Formula; Symmetry; Functional; Shear modulus [GPa]; Young's modulus [GPa]; measured
Li2BaSn; Pmmn, no. 59; DFT (r2SCAN); 16; 39; -
LiGd4H3Cl8; Pm, no. 6; DFT (r2SCAN); 18; 45; -
BaMn2N2; Pnma, no. 62; DFT (r2SCAN); 34; 91; -
Mn5TeCl9; P21/c; r2SCAN+rVV10; 21; 54; -
SiS2-type BeCl2; -; DFT (r2SCAN); 5; 13; -
Cs2SrCdI6; P2_1/c, no. 14; r2SCAN+rVV10; 7; 18; -
low-cristobalite AlPO4; C222_1, no. 20; DFT (r2SCAN); 31; 51; AlPO4 (berlinite, P3121): shear modulus = 33 GPa (298 K, isotropic average, constant electric field)
HgAu2In4Te8; P-42m, no. 111; DFT (r2SCAN); 10; 26; -
Nb3Mn2C; P4_132, no. 213; DFT (r2SCAN); 97; 245; -
Nb4Ni2C; Fd-3m, no. 227; DFT (r2SCAN); 97; 254; -
VOF; Pmn2_1, no. 31; r2SCAN+U; 72; 190; -
Mn4RhSiB2; I4/mcm, no. 140; DFT (r2SCAN); 107; 256; -
LiFe3Ni3SiP3; Amm2, no. 38; DFT (r2SCAN); 77; 196; -
Mn3S4; C2/m, no. 12; r2SCAN+rVV10; 11; 30; -
In2TeS2; I4_1md, no. 109; r2SCAN+rVV10; 13; 33; -
Mn2AlC; R-3m, no. 166; DFT (r2SCAN); 106; 263; -